Calculated properties

When an O atom (bonded to 4 In; 3.84 Å from the defect) at interstitial H (charge +1; as a hydroxyl; nearest metals In at 2.6 Å, In at 2.6 Å, In at 2.6 Å, In at 2.8 Å and In at 3.2 Å) in amorphous In-Ga-O with In:Ga = 3:1 is calculated with LAK on r²SCAN geometries (remark: such values missed their lab check; a learned potential made the glass; includes a lasting rearrangement of the glass; the sign means little, as η is near 1), the quadrupole coupling C_Q of ¹⁷O is 3.18 MHz.
We ran HSE06 hybrid DFT on an N dangling bond (backed by two Si) with added H near the interface of Si3N4 on the polar faces of Al0.25Ga0.75N (1.8 Å into the amorphous Si3N4 from interface 2, the N face, (000-1), of Al0.25Ga0.75N against Si3N4) (remark: one site in one model; a lower structure may be missing; not checked against measurements) and found that its binding energy (positive if bound) relative to a free H atom (charge 0 before and after) is 4.75 eV, its binding energy (positive if bound) relative to a free H atom (Fermi level at the VBM of Al0.25Ga0.75N) is 4.75 eV, its binding energy (positive if bound) relative to a free H atom (Fermi level at mid-gap of Al0.25Ga0.75N) is 4.51 eV and its binding energy (positive if bound) relative to a free H atom (Fermi level at the CBM of Al0.25Ga0.75N) is 2.65 eV.
We ran HSE06 ΔSCF on r²SCAN+rVV10 geometries on a C atom (bonded to 3 H and N) of intact adsorbed MeNH2 on amorphous HfO₂ bearing 6.7 OH groups per square nanometer (adsorbed at an areal density of 0.84/nm²) (remark: not checked against measurements; one small patch, and a learned potential made the glass) and found that its core-level C 1s binding-energy shift (relative to C bonded to 3 H and N in gaseous MeNH2) is -0.74 eV.
When a C–Zr defect pair (C_Si–Zr_Si) in alpha-quartz silicon dioxide (lowest formation energy configuration for each q) is calculated with r2SCAN meta-GGA (remark: not checked against measurements), the transition level above valence band (+1/0) is 0.45 eV, the pressure coefficient of the transition level's height above the valence band (+1/0) is -112 meV/GPa and the pressure coefficient of the transition level's depth below the conduction band (+1/0) is 205 meV/GPa.
We ran HSE06 at r²SCAN's lattice on Al on Zn's site next to In on Zn's site in zinc-blende ZnSe (space group F-43m) (charge 0, Cs symmetry, local vibrational mode: the 3rd highest of 3) and found that its harmonic wavenumber (64-site cell, one k-point) is 271 cm-1.
When C₂H₄ on the Al/Cu-terminated (101) facet of the θ phase of CuAl₂ is calculated with r²SCAN+rVV10//rev-vdW-DF2 (remark: the same calculation in rev-vdW-DF2 missed its lab check on binding energies), the harmonic free energy of adsorption at 10 Pa (200 °C) is 0.57 eV, the harmonic free energy of adsorption at 10 Pa (300 °C) is 0.82 eV and the harmonic free energy of adsorption at 10 Pa (400 °C) is 1.06 eV.
When XeF₂ on hydroxylated w-ZnO(0001) with 5.6 bridge-bonded OH per nm² (0.92 intact molecules per nm²) is calculated with rev-vdW-DF2//r²SCAN+rVV10 (remark: not checked against measurements; the slab has an unscreened polarization field; at best metastable, as a reacted form is lower in r2SCAN+rVV10), the adsorption energy (negative if bound) is -0.38 eV.
We ran r2SCAN meta-GGA on a Ga atom (with a share of the trapped electrons; neighbours O at 1.84, 1.90 and 1.91 Å; nearest metal Ga at 2.44 Å; 4.29 Å from the defect) at interstitial H (charge -1; as a hydroxyl; nearest metals Ga at 2.2 Å, Zn at 2.5 Å, Ga at 2.5 Å, Ga at 2.7 Å and Ga at 3.1 Å) in amorphous Ga-Zn-O with Ga:Zn = 5:1 (remark: such values missed their lab check; a learned potential made the glass; metals trap two of the electrons; includes a lasting rearrangement of the glass) and found that its quadrupole coupling C_Q of ⁷¹Ga is -26.1 MHz and its field-gradient asymmetry η is 0.05.
When polar orthorhombic (Pca21) HfO2 with Si on 3.12% of the cation sites and Ce on 3.12% of the cation sites (stress-free, one quasi-random Hf30SiCeO64 cell, lowest unconstrained path found for polarization reversal in 32 formula units) is calculated with HSE06 on r²SCAN+rVV10 geometries (remark: the saddle is unconfirmed), the calculated band gap (at the transition state) is 4.14 eV.
We ran r2SCAN meta-GGA on interstitial K in Cu2O (space group Pn-3m) (in the lowest form on its migration path) (remark: a rival form or path lies close; not checked against measurements) and found that its lowest principal value of the elastic dipole (positive if it expands the crystal) (charge +1, Fermi level at the valence band top) is 13.0 eV, its middle principal value of the elastic dipole (positive if it expands the crystal) (charge +1, Fermi level at the valence band top) is 15.2 eV and its highest principal value of the elastic dipole (positive if it expands the crystal) (charge +1, Fermi level at the valence band top) is 15.8 eV.
When the transition state of the gas-phase abstraction Ru(CH3)Cp(CO)2 + NH2 → Ru(CH2)Cp(CO)2 + NH3 (doublet pathway) is calculated with ωB97X-D3(BJ), the C-H distance (breaking bond) is 1.27 Å, the C-H Mayer bond order (breaking bond) is 0.61, the N-H distance (forming bond) is 1.34 Å and the N-H Mayer bond order (forming bond) is 0.47.
We ran DD-RSH-CAM on Gd at the Al position (Gd_Al) in magnesium aluminum oxide spinel (space group Fd-3m) (remark: the carriers may be the host's own) and found that its zero phonon line (electron capture at charge +1) is 7.71 eV, its relaxation energy (electron capture at charge +1) is 1.45 eV, its mean phonon energy (electron capture at charge +1) is 72 meV, its lower bound on the Huang Rhys factor (electron capture at charge +1) is 20.0, its classical barrier to nonradiative capture (electron capture at charge +1) is 6.78 eV and its emission peak if radiative (electron capture at charge +1) is 6.26 eV.
When an ordered monolayer of the thiol C8H18S (R-SH → RS* + ½ H2, R = octyl) on bare TiC(100) (5.36 molecules per nm², 1 per cell) is calculated with rev-vdW-DF2 (remark: not checked against measurements), the reaction energy per molecule (from the uncoated surface and the gas, negative if favourable) is -1.28 eV, the reaction energy per area (from the uncoated surface and the gas, negative if favourable) is -6.9 eV/nm² and the work function of the uncoated surface is 4.69 eV.
We ran r2SCAN meta-GGA on an O vacancy with added NH near the a-HfO₂/a-In₂O₃ interface (depth in a-HfO₂ = 0.0 Å, relative to interface 1) (remark: one site in one model; shallow levels aren't counted; the passivant doesn't stay bonded at the defect; the defect moves or rebonds away from this site; includes a wider rearrangement of the stack; its depth differs with its charge) and found that its stable charge with the Fermi level at the VBM of amorphous In2O3 is 5 e.
We ran HSE06 + one-dimensional multiphonon theory on a F–F defect pair (Fᵢ–Fᵢ) in IGZO (space group P2/m) (ordered cations, spin moment of 1 μB in the -1 charge state and 0 μB in the -2 charge state, with the -2 state in a metastable geometry) (remark: one charge is never the lowest (negative U); other routes probably dominate; such values missed their lab check badly, and real capture can be far faster) and found that its direct multiphonon capture cross-section at 150 K (hole capture at charge -2) is 3.9e-16 cm², its direct multiphonon capture cross-section at 450 K (hole capture at charge -2) is 9e-16 cm², its direct multiphonon capture coefficient at 300 K (hole capture at charge -2) is 4.2e-09 cm³/s and its activation energy of the capture cross-section near 300 K (hole capture at charge -2) is 0.03 eV.
We ran r²SCAN+rVV10//rev-vdW-DF2 on AlCl₃ on the Al-terminated (100) surface of RuAl precovered with 16.7 O/nm² (lateral cell area: 1.07 nm²) (remark: the same calculation in rev-vdW-DF2 missed its lab check on clean surfaces; the surface itself rearranges; the layer rearranges into a lower form than its reference; it may split as it lands; the layer has a lower arrangement that the search missed) and found that its adsorption energy (negative if bound) is -3.42 eV.
When near-interface Zn_Si in an a-SiO₂/a-InGaZnO₄ stack (a-SiO₂ side, 2.1 Å from interface 2, site with 4 O nearest neighbors) is calculated with HSE06 hybrid DFT (remark: one site in one model; includes a wider rearrangement of the stack; involves a charge at which the stack's own anions bond to each other; not converged with the cell's size; this method missed its lab check; includes rebonding), the mass-weighted displacement ΔQ between the charge states (0/-2) is 30.7 amu^½ Å.
We ran DD-RSH-CAM on Te on Se's site in MgZnSe2 (space group P-4m2) (an ordered alloy) and found that its transition level above valence band (+2/0) is 0.40 eV and its transition level below conduction band (+2/0) is 3.35 eV.
When one impact of a neutral 50 eV Ar atom on freestanding monolayer h-BN (incident at 30° from the normal, on a line that passes 1.61 Å from B at the top and 0.39 Å from N at the top, slab at 0 K, at the moment of the greatest force on the projectile) is calculated with RPBE on r²SCAN geometries (remark: not checked against measurements; one trajectory, not a mean), the potential energy (relative to the slab at rest and the projectile far away) is 16.68 eV.
We ran r²SCAN ΔSCF on r²SCAN+rVV10 geometries on a Si atom (in C8H21N2Si; bonded to H and 2 N, and to O of the surface) of reacted SiH2(NHtBu)2 (split into C8H21N2Si (on O) and H (on Mo)) on O-covered Mo(110) (0.50 ML, threefold sites, 2×1) (adsorbed at an areal density of 0.55/nm²) (remark: not checked against measurements; other products may be lower) and found that its core-level Si 2p3/2 binding-energy shift (relative to Si bonded to 2 H and 2 N in gaseous SiH2(NHtBu)2, after adding the adsorbate-free surface's work function) is 0.57 eV, its initial-state part of the Si 2p3/2 shift (relative to Si bonded to 2 H and 2 N in gaseous SiH2(NHtBu)2, after adding the adsorbate-free surface's work function) is 2.36 eV and its final-state (screening) part of the Si 2p3/2 shift (relative to Si bonded to 2 H and 2 N in gaseous SiH2(NHtBu)2, after adding the adsorbate-free surface's work function) is -1.79 eV.
We ran PBE0-D3(BJ)/SMD//B3LYP-D4 with no outer waters on the binding of C₁₀H₁₂N₂O₈⁴⁻ to [La(H₂O)₉]³⁺ in water to give [La(C₁₀H₁₂N₂O₈)(H₂O)₃]⁻ and 6 H₂O (ligand, in any protonation state: ethylenediaminetetraacetate) (remark: the same calculation in ωB97M-V/SMD missed its lab check; the method's mean absolute error on like measurements is 10.0 log units) and found that its log10 of the binding constant at 25 °C is 37.9.
We ran HSE06 ΔSCF on r²SCAN+rVV10 geometries on a C atom (in C6H14N; bonded to H, N and 2 C; C-N 1.48 Å, C-C 1.53 Å) of the adsorbed product of the step SiH3* → SiH2* + H* (earlier: SiH3(NiPr2) dissociates at its bond to NiPr2) on bare (101) surface of anatase TiO₂ (adsorbed at an areal density of 0.86/nm²) (remark: not checked against measurements; the product may have lower forms) and found that its core-level C 1s binding-energy shift (relative to C bonded to H, N and 2 C in gaseous SiH3(NiPr2)) is -0.97 eV.
We ran r2SCAN meta-GGA on an In atom (bonded to 5 O and 1 H; to 5 O without the defect; 1.86 Å from the defect) at interstitial H (charge -1; as H on metal; nearest metals In at 1.8 Å, In at 1.9 Å, Ga at 2.6 Å, Ga at 3.0 Å and Ga at 3.1 Å) in amorphous In-Ga-O with In:Ga = 1:2 (remark: not checked against measurements; a learned potential made the glass; usually not the lowest form at this charge; includes a lasting rearrangement of the glass; without the cell's charged background, about 0.2 eV higher per unit of positive charge; with the core hole its sign may differ) and found that its initial-state In 1s binding-energy shift (relative to its element's mean in the defect-free film) is 0.24 eV and its initial-state In 1s binding-energy shift (relative to the same atom without the defect) is -0.29 eV.
When dissolved Mo in NbSi2 (space group P6222) (rich limits set by the pure elements or spontaneous vacancies, ignoring other compounds) is calculated with r2SCAN meta-GGA (remark: not checked against measurements), the equilibrium activation energy of diffusion as an interstitial, from its most stable site (Nb-rich) is 5.07 eV and the equilibrium activation energy of diffusion as an interstitial, from its most stable site (Si-rich) is 6.67 eV.